[r2SCAN+rVV10] bare Cu(111), Si atom (in SiH3; bonded to 3 H, and to 3 Cu of the surface) of the adsorbed product of the step SiH3(NiPr2) → SiH3* + NiPr2*, coverage 1.14 per nm² (remark: the product may have lower forms): shortest Si–H bond length = 1.49 Å, distance from Si to its farthest bonded H neighbor = 1.57 Å, shortest Si–Cu bond length to the surface = 2.40 Å, longest Si–Cu(surf) bond length = 2.44 Å, height along the surface normal, measured from the adsorbate-free slab's topmost heavy atom = 2.0 Å